Simulation summary

Crystal; Symmetry; Theory; Remark; Total magnetic moment per atom [μB/atom]; experiment
Er4CdS7; Cm; r²SCAN+rVV10; 4f moments left out; 0.0; -
Co2FeSi; Fm-3m; DFT (r2SCAN); -; 1.5; saturation moment per atom 1.49 μB (bulk)
ZrSn2O6; P-31m; r²SCAN+rVV10; -; 0.0; -
ordered Ga0.5Al0.5P; P-4m2; hybrid DFT (HSE06); -; 0.0; -
Zn2NI; Pnma; r²SCAN+rVV10; -; 0.0; -
alpha′-Ga2S3; Cc; hybrid DFT (HSE06); -; 0.0; -
Cd4BeSe5; I-4; hybrid DFT (HSE06); -; 0.0; -
CaCdSeS; P3m1; DFT (r2SCAN); -; 0.0; -
Cu8Ga; I4/mmm; DFT (r2SCAN); -; 0.0; -
Pr2CdO2; I4/mmm; DFT (r2SCAN); 4f moments left out; 0.0; -
KSiH3; Pnma; HSE06+D3; -; 0.0; -
Ba2Sn3O8; C2/m; DFT (r2SCAN); -; 0.0; -